Computed values

We ran HSE on an O atom (bonded to 2 Si at 1.59 to 1.77 Å with an angle of 157°; 3.6 Å from the defect's centre; 1.9 Å into the amorphous SiO2 from the interface) at an O dangling bond (backed by one Si) (charge -1; 2.6 Å into the amorphous SiO2 from the interface) in a stack of Si(001)–SiO2 interface model 2 (remark: one small model of the interface) and found that its q_IAO(O) in the ground state is -0.94 e.
We ran HSE on an O atom (bonded to 3 Hf at 2.04 to 2.09 Å; 2.2 Å from the defect's centre; 5.2 Å into the amorphous HfO2 from the interface) at an O vacancy (charge +1; spin moment 1 μB; 5.5 Å into the amorphous HfO2 from the interface) in a stack of amorphous HfO2/amorphous SiO2 heterostructure (remark: one small model of the interface) and found that its q_IAO(O) in the ground state is -0.76 e.
We ran HSE on an O atom (bonded to 2 Si at 1.61 to 1.69 Å with an angle of 133°; 1.6 Å from the defect's centre; at the Si/SiO2 interface at the channel's upper face) at a Si dangling bond (backed by two Si and one O) (charge +1; 0.9 Å into the Si from the Si/SiO2 interface at the channel's upper face) in a stack of HfO2/nitrided SiO2 on Si(001) (remark: one small model of the interface) and found that its q_IAO(O) in the ground state is -0.85 e.
When an O atom (bonded to 2 Si at 1.67 to 1.71 Å and 1 Zn at 2.21 Å; 0.5 Å into the amorphous SiO2 from the interface) in a stack of a-SiO2 on a-InGaZnO4 (model 2) is calculated with HSE (remark: one small model of the interface), the q_IAO(O) in the ground state is -0.96 e.